We ran scalar-relativistic MP2 on an isolated neutral He–I atom pair (lowest-energy state found, zero impact parameter, as a function of c.m. collision energy) (remark: not checked against measurements) and found that its distance of closest approach at 1000 eV is 0.290 Å and its distance of closest approach at 3000 eV is 0.1662 Å.
When an isolated neutral K–Pb atom pair (lowest-energy state found, zero impact parameter, as a function of c.m. collision energy) is calculated with scalar-relativistic Hartree-Fock (remark: not checked against measurements; lacks spin-orbit coupling, which matters here), the distance of closest approach at 1 eV is 2.479 Å, the distance of closest approach at 3 eV is 2.249 Å, the distance of closest approach at 10 eV is 1.879 Å, the distance of closest approach at 30 eV is 1.530 Å and the distance of closest approach at 100 eV is 1.179 Å.
We ran scalar-relativistic PBE0 on an isolated pair of neutral Ga and In atoms (lowest electronic state found, head-on collision, by centre-of-mass energy) (remark: not checked against measurements) and found that its distance of closest approach at 1000 eV is 0.634 Å and its distance of closest approach at 3000 eV is 0.4569 Å.
When an isolated pair of neutral Li and Rh atoms (lowest electronic state found, head-on collision, by centre-of-mass energy) is calculated with scalar-relativistic ωB97M-V (remark: not checked against measurements), the distance of closest approach at 1000 eV is 0.3211 Å and the distance of closest approach at 3000 eV is 0.1881 Å.
We ran scalar-relativistic Hartree-Fock on an isolated neutral Cr–Cu atom pair (lowest-energy state found, zero impact parameter, as a function of c.m. collision energy) (remark: not checked against measurements) and found that its distance of closest approach at 1 eV is 2.093 Å, its distance of closest approach at 3 eV is 1.832 Å, its distance of closest approach at 10 eV is 1.520 Å, its distance of closest approach at 30 eV is 1.230 Å, its distance of closest approach at 100 eV is 0.949 Å and its distance of closest approach at 300 eV is 0.720 Å.
When an isolated pair of neutral Ni and Xe atoms (lowest electronic state found, head-on collision, by centre-of-mass energy) is calculated with scalar-relativistic LDA (remark: not checked against measurements), the distance of closest approach at 1000 eV is 0.631 Å and the distance of closest approach at 3000 eV is 0.4537 Å.
When an isolated pair of neutral C and Se atoms (lowest electronic state found, head-on collision, by centre-of-mass energy) is calculated with scalar-relativistic CCSD(T) (remark: not checked against measurements), the distance of closest approach at 1 eV is 1.279 Å, the distance of closest approach at 3 eV is 1.243 Å, the distance of closest approach at 10 eV is 1.153 Å, the distance of closest approach at 30 eV is 1.010 Å, the distance of closest approach at 100 eV is 0.789 Å and the distance of closest approach at 300 eV is 0.567 Å.
When an isolated neutral N–Zn atom pair (lowest-energy state found, zero impact parameter, as a function of c.m. collision energy) is calculated with scalar-relativistic Hartree-Fock (remark: not checked against measurements), the distance of closest approach at 1000 eV is 0.3759 Å and the distance of closest approach at 3000 eV is 0.232 Å.